the Ir-In compound IrIn₆ in P4/mmm (under 1 GPa) was studied in DFT-PBEsol (remark: doubtful), where its DOS near E_F (about ±0.2 eV) equals 0.459 states/eV per atom. zirconium molybdenum ruthenium silicide (Zr₃MoRu₂Si₃) in Amm2 was studied in HSEsol, where its DOS near E_F (about ±0.2 eV) equals 0.222 states/eV per atom. Within DFT (r2SCAN), InGa3TiSb5 in R3m (on the lattice of InGa3AlSb5) is found to have a DOS near E_F (about ±0.2 eV) of 0.241 states/eV per atom, a spin polarization near the Fermi level of 95.71 % and a maximum spin magnetic moment on a single atom of 0.946 μ_B. Within hybrid DFT (HSE06), the Rh-Cu-Al compound RhCuAl₆ in Fm3̄m (remark: doubtful) is found to have a DOS near E_F (about ±0.2 eV) of 0.297 states/eV per atom. Within mBEEF, the Hf-Ag-Ga compound HfAgGa in P6̄m2 is found to have a DOS near E_F (about ±0.2 eV) of 0.520 states/eV per atom and a Fermi-surface average of v_F of 4.797 10⁵ m/s. Within AM05, InAl3N3As in Pm is found to have a DOS near E_F (about ±0.2 eV) of 0.067 states/eV per atom. Within WC, hafnium molybdenum gallium carbide (HfMo₃Ga₂C₂) in P3m1 is found to have a DOS near E_F (about ±0.2 eV) of 0.463 states/eV per atom. Within DFT (r2SCAN), the La-Ag-Al compound La₃Ag₂Al in P3̄m1 is found to have a DOS near E_F (about ±0.2 eV) of 0.938 states/eV per atom, a Drude plasma energy ħω_p averaged over directions of 2.756 eV, an intraband plasma frequency ω_p (E ∥ ab) of 2.732 eV, a c-axis Drude plasma frequency of 2.802 eV, a directionally averaged resistivity–mean free path product of 22.17 10⁻¹⁶ Ω m² and a ρλ perpendicular to the c-axis of 22.89 10⁻¹⁶ Ω m². Within DFT-PBEsol, the Au-Zn-Al compound Au₃Zn₂Al in Cmmm (under 10 GPa) is found to have a DOS near E_F (about ±0.2 eV) of 0.201 states/eV per atom. Within SG4, the Zr-Cu-Ga-Al compound Zr₂Cu₂GaAl in P6̄m2 (lattice parameters set to Zr₂Pt₂GaAl values) is found to have a DOS near E_F (about ±0.2 eV) of 0.708 states/eV per atom. titanium tungsten nitride (TiWN₂) in Pmmn was studied in DFT (r2SCAN), where its DOS near E_F (about ±0.2 eV) equals 0.156 states/eV per atom. Within hybrid DFT (HSE06), Pd4ZnCuAl2 in Cmmm is found to have a DOS near E_F (about ±0.2 eV) of 0.274 states/eV per atom.